According to DFT (r2SCAN), ZrTi3As4 in P3m1 has a mass per unit volume of 6.14 g/cc, a formation energy ΔE_cp relative to the most competing phases of 9 meV per atom, a cohesive energy per atom of 5.02 eV per atom and a DOS at the Fermi level of 0.44 per eV per atom. According to DFT (r2SCAN), hexagonal ordered BaGe2.5Si1.5O9 in P-6 has a mass per unit volume of 4.43 g/cc, a formation energy ΔE_cp relative to the most competing phases of 12 meV per atom and a cohesive energy per atom of 5.64 eV per atom. According to DFT (r2SCAN), Sc2V3O8 in C2/m has a mass per unit volume of 4.14 g/cc, a formation energy ΔE_cp relative to the most competing phases of 82 meV per atom, a cohesive energy per atom of 6.48 eV per atom and a DOS at the Fermi level of 0.27 per eV per atom. According to r²SCAN+rVV10, hexagonal LiBaSb in P63/mmc has a mass per unit volume of 4.66 g/cc, a formation energy ΔE_cp relative to the most competing phases of -69 meV per atom and a cohesive energy per atom of 3.36 eV per atom. According to optB86b-vdW, NbMoSe4 in P-6m2 has a mass per unit volume of 6.65 g/cc, a formation energy ΔE_cp relative to the most competing phases of 14 meV per atom and a DOS at the Fermi level of 0.48 per eV per atom. According to DFT (r2SCAN), MgZnSi2P4 in I-4 has a mass per unit volume of 2.81 g/cc, a formation energy ΔE_cp relative to the most competing phases of 16 meV per atom and a cohesive energy per atom of 3.71 eV per atom. At the DFT (r2SCAN) level, MnNi4Al3 in Im-3m shows a mass per unit volume of 6.50 g/cc, a formation energy ΔE_cp relative to the most competing phases of 22 meV per atom, a cohesive energy per atom of 4.64 eV per atom and a DOS at the Fermi level of 0.37 per eV per atom. At the DFT (r2SCAN) level, tetragonal Sr2BeSi2O7 in P-421m shows a mass per unit volume of 3.90 g/cc, a formation energy ΔE_cp relative to the most competing phases of 2 meV per atom and a cohesive energy per atom of 6.27 eV per atom. At the DFT (r2SCAN) level, Ga2TeSe2 in I41md shows a mass per unit volume of 4.84 g/cc, a formation energy ΔE_cp relative to the most competing phases of -18 meV per atom and a cohesive energy per atom of 3.22 eV per atom. According to rev-vdW-DF2, monoclinic Y6C3Se2 in C2/m has a mass per unit volume of 5.22 g/cc. At the r²SCAN+U level, monoclinic CdFe2(AsO4)2(OH)2 in P21/c shows a mass per unit volume of 4.48 g/cc and a formation energy ΔE_cp relative to the most competing phases of 9 meV per atom. At the DFT (r2SCAN) level, orthorhombic ordered Mg0.5Cd0.5Ag3 in Pmm2 shows a mass per unit volume of 9.20 g/cc, a cohesive energy per atom of 2.59 eV per atom and a DOS at the Fermi level of 0.25 per eV per atom.